DFT results

1. TaKB₂O₆ (Pmn2₁, #31): HSE06+D3 calculated least direct gap 5.66 eV, calculated band gap with spin-orbit coupling 5.31 eV, density 4.26 g/cm³, energy above competing phases 34 meV/atom